First-principles data

Task: estimate the r2SCAN on HSE06 geometries result for a C–vacancy defect pair (C_B–V_B) in c-boron nitride (charge 0, spin 1, about Cs symmetry, nucleus: B with 4 N at 1.52 to 1.59 Å, 3.05 Å from the atom with the most spin, mean of 2 alike) (remark: in a test radical the isotropic part was over 25% off the all-electron value).
Answer: a_iso(¹¹B) -8.62 MHz and b(¹¹B) (A∥ = a + 2b) 1.34 MHz